Simulation summary

Task: estimate the DFT-r2SCAN result for Zn7S3TeSe3 in Cm.
Answer: electron effective mass 0.15 m0

Q: What does DFT-HSE06 give for Ca2LaInSe2S2 in P2/m?
A: The electron effective mass is 0.52 m0.

Task: estimate the DFT-PBEsol result for AgAu2VSe4 in P-42m (remark: doubtful).
Answer: electron effective mass 1.56 m0

Task: estimate the DFT-HSE06 result for tetragonal ordered BeSn0.5Ge0.5P2 in I-4, #82.
Answer: electron effective mass 0.35 m0

Q: What does TM give for LaSeO3F in P-1?
A: The electron effective mass is 2.57 m0.

Task: estimate the DFT-HSE06 result for cubic Mg6NiO8 in Fm-3m, #225.
Answer: electron effective mass 0.92 m0

Task: estimate the BEEF-vdW result for rhombohedral ordered Sn0.25Ge0.75Se0.75Te0.25 in R3m, #160.
Answer: electron effective mass 0.29 m0

Task: estimate the DFT-r2SCAN result for orthorhombic ordered Mg0.2Zn0.8Se0.8Te0.2 in Imm2, #44.
Answer: electron effective mass 0.14 m0

Task: estimate the DFT (LDA) result for trigonal CaAg2S2 in P-3m1, #164.
Answer: electron effective mass 0.14 m0

Q: What does DFT-r2SCAN give for trigonal MgPb2SSe2 in P3m1, #156?
A: The electron effective mass is 0.27 m0.

Task: estimate the HISS result for a sheet of LiCrBr4 in P2/m (2 layers).
Answer: electron effective mass 0.96 m0

Task: estimate the DFT-r2SCAN result for Cs2FeF4 in I4/mmm (remark: doubtful).
Answer: electron effective mass 6.56 m0

Task: estimate the DFT-PBEsol result for rhombohedral BaSr2V2O8 in R3m, #160.
Answer: electron effective mass 1.96 m0

Task: estimate the DFT-HSE06 result for monoclinic BaAgSbSe3 in P2_1/m, #11.
Answer: electron effective mass 0.27 m0

Q: What does mBEEF give for rhombohedral ScHI2 in R3m, #160 (remark: doubtful)?
A: The electron effective mass is 1.18 m0.

Task: estimate the vdW-DF-cx result for monoclinic AcLaS4 in Cm, #8.
Answer: electron effective mass 0.61 m0